DFT results

According to HSE06, In4AsP3 (Pm-3m) (+2% uniaxial strain along [110], other dimensions held) has a ΔE vs. the undeformed cell of 3.144 meV atom⁻¹ and a uniaxial stress σ (positive in tension) of 2.380 GPa.